Calculated properties

BEEF-vdW on rev-vdW-DF2 geometries predicts that an ordered monolayer of the phosphonic acid C10H6F17O3P (R-PO(OH)2 → RPO3* + H2, R = 1H,1H,2H,2H-perfluorodecyl) on bare Cu(100) (2.25 molecules per nm², 1 per cell) (remark: this kind of calculation missed its lab check; such changes were mostly too negative) has a work function shift ΔΦ on coating of 1.59 eV.
r2SCAN+rVV10 on rev-vdW-DF2 geometries predicts that an ordered monolayer of the phosphonic acid C12H27O3P (R-PO(OH)2 → RPO3H* + H*, R = dodecyl, H* on a surface anion) on bare m-WO3(001) surface (1.84 molecules per square nanometre, with 1 in the computational cell) (remark: this kind of calculation missed its lab check; such changes were mostly too negative; protons moved, so the layer isn't quite the equation's product) has a work function shift ΔΦ on coating (vacuum-level step, excluding band bending) of -1.13 eV.
rev-vdW-DF2 gives an ordered monolayer of the phosphonic acid C10H6F17O3P (R-PO(OH)2 → RPO3H* + H*, R = 1H,1H,2H,2H-perfluorodecyl, H* on a surface anion) on bare anatase TiO2(101) (3.45 molecules per nm², 2 per cell) (remark: this kind of calculation missed its lab check; such changes were mostly too negative) a work function shift ΔΦ on coating (vacuum-level step, excluding band bending) of 0.38 eV.
rev-vdW-DF2 predicts that an ordered monolayer of the silanetriol C8H20O3Si (O-H* + R-Si(OH)3 → O-Si(OH)2R* + H2O, R = octyl) on α-cristobalite SiO2(101) with 4.9 Q³ silanols per nm² (4.9 molecules per square nanometre, with 2 in the computational cell) (remark: this kind of calculation missed its lab check; such changes were mostly too negative; the silanes aren't cross-linked) has a work function shift ΔΦ on coating (vacuum-level step, excluding band bending) of -0.20 eV.